{"formula": "Ga3Sb2As", "sg": "P3m1", "xc": "r2SCAN+D3(BJ)", "density of states within about 0.2 eV of the Fermi level [states/eV per atom]": 0.020}
{"formula": "FeCoB", "sg": "Ima2", "case": "-0.75% (001) biaxial strain", "xc": "LDA", "remark": "doubtful", "density of states within about 0.2 eV of the Fermi level [states/eV per atom]": 0.813}